Simulation summary

According to r²SCAN, In₂Pd₅Ti (I4/mmm) has a free-carrier plasma frequency of 3.37 eV, a Fermi velocity vF (rms) of 5.22 ×10⁵ m/s, a ρλ of 24.4 ×10⁻¹⁶ Ω m², a minimum unscreened plasma frequency of 2.90 eV, a ħω_p (max) of 3.58 eV and a product of resistivity and electron mean free path along the most favourable axis of 22.3 ×10⁻¹⁶ Ω m².